{"formula": "m-ZrO₂", "case": "substitutional Ba on the Zr site, charge -2, atom: Zr with 7 O at 1.94 to 2.28 Å, 4.0 Å from the defect", "xc": "HSE06 ΔSCF on r2SCAN geometries", "remark": "such values missed their lab check, which had only other elements; HSE06 may give another structure", "ΔE_B(Zr 3d) relative to the perfect crystal [eV]": -0.57}